First-principles data

## clean Mo(110), F atom (bonded to 3 Mo of the surface; one of 3 alike) of reacted ClF3 (split into Cl (on Mo) and 3 × F (on Mo)), coverage = 0.89/nm2
r2SCAN+rVV10 results
remark: other products may be lower
shortest F–Mo bond length to the surface: 2.12 Å
distance from F to the farthest surface Mo atom bonded to it: 2.31 Å
z − z(top heavy atom of the adsorbate-free surface): 1.5 Å